- Si substituting for Al at the Σ11 (113)[1-10] symmetric tilt grain boundary in L12 Al3Sc, areal solute density 1.81 atoms/nm²: LAK + Landauer transport (remark: the same calculation in r2SCAN missed its lab check on pure metals' clean boundaries; may not be converged) change in specific resistance relative to the clean grain boundary -0.010 fΩ m², areal resistance 1.76 fΩ m², mean probability of electron backscattering at the interface 50.2 %, Landauer–Büttiker conductance per unit area 0.2845 ×10¹⁵ S/m²
- S at the grain boundary of a Σ3 (110) twist bicrystal of bcc Mo, sitting substitutionally on Mo positions, solute excess counted as 2.37 solute atoms per nm²: PBEsol + Landauer transport (remark: the same calculation in r2SCAN missed its lab check on pure metals' clean boundaries; the solute changed the boundary's structure; may not be converged) change in specific resistance relative to the clean grain boundary 0.137 fΩ m², areal resistance 0.877 fΩ m², mean probability of electron backscattering at the interface 51.2 %, Landauer–Büttiker conductance per unit area 0.5839 ×10¹⁵ S/m²